First-principles data

Task: estimate the r2SCAN+rVV10 result for InAlMn2 (P4/mmm).
Answer: magnetic moment 1.69 μB per atom

Task: estimate the DFT-r2SCAN result for spinel cadmium aluminate.
Answer: mean atomic volume 10.5 A^3/atom